Calculated properties

At the RPBE level, W at the Σ5 symmetric tilt GB in bcc Mo with boundary plane (310) and tilt axis [001] (areal solute density 1.27 atoms/nm²) (remark: the same calculation in r2SCAN missed its lab check; the solute's site lies off the boundary plane) shows a minimum segregation energy over all sites, relative to the most stable bulk Mo site (negative if bound) of 0.02 eV.